α-cristobalite SiO2(101) slab bearing 4.9 single silanols (≡Si-OH) per square nanometer of surface, band of the torsion of OH bonded to Si (one mode per cell) at the reacting site after the step O-HfBr3* + NH3 → O-HfBr2(NH2)* + HBr (earlier: HfBr4 binds at O-H and loses Br as HBr), cell covering 1.6 square nanometres by rev-vdW-DF2 (remark: not checked against measurements; the product may have lower forms) → out-of-plane IR intensity per cell 0.0 km/mol